Q: What does Stillinger-Weber (force field) give for ZnCdSSe in P3m1, trigonal (-1.6% uniaxial strain parallel to [0001])?
A: The minimum optical phonon frequency ω_min at the Γ point (imaginary modes negative) is 93.93 cm⁻¹.

Task: estimate the r²SCAN result for GeSb2Se2Te2 in I-4m2, tetragonal.
Answer: mass density 5.886 g/cm^3, mean nearest-neighbour distance 2.907 Å, lattice parameter along the a axis 5.873 Å, lattice parameter c 11.93 Å and ⟨d⟩ from the Sb site to its 6 NNs 2.941 Å

Task: estimate the PET-OMat-S (machine-learned potential) result for CoNi2Al in R-3m.
Answer: atomic volume 11.6 Å^3/atom

Task: estimate the r²SCAN result for CoAgK2F6 in Fm-3m, cubic.
Answer: calculated Eg 0.00 eV

Task: estimate the PET-OMAD-S (machine-learned potential) result for Hf5ZrN6 in C2/m.
Answer: minimum optical phonon frequency ω_min at the Γ point (imaginary modes negative) 120.2 cm⁻¹

Q: What does rev-vdW-DF2 give for AsSbSeTe2 in Imm2, orthorhombic?
A: The atomic volume is 28.6 Å^3/atom.

Q: What does GGA-PBE give for gamma′-Ni2Fe2N (biaxially strained by +1.2% in the (001) plane)?
A: The atomic volume is 10.9 Å^3/atom.

Task: estimate the GGA-PBE result for LiCdF3 in Pm-3m (remark: without LO-TO splitting).
Answer: highest phonon wavenumber at q = 0 (without LO–TO splitting) 552 cm⁻¹

Task: estimate the PBE+D3(BJ) result for Al2MgSiO6 in P-3m1, trigonal (biaxially strained by -3% in the (0001) plane).
Answer: lattice strain perpendicular to the (0001) planes 1.906 %

Task: estimate the LDA result for CoNiSn2 in Pnnm (remark: doubtful: it includes the strain energy of another functional's geometry).
Answer: E_form -0.23 eV atom⁻¹

Task: estimate the GGA-PBE result for AlNiWRu in F-43m, cubic.
Answer: atomic volume 13.6 Å^3/atom

Task: estimate the GGA-PBEsol result for Cd3Ga2O6 in R3m (+3% uniaxial strain along [11-20], other dimensions held).
Answer: mean nearest-neighbour distance 2.068 Å, shortest O–neighbor distance in the first coordination shell 1.942 Å and maximum distance from O to its first-shell neighbors 2.227 Å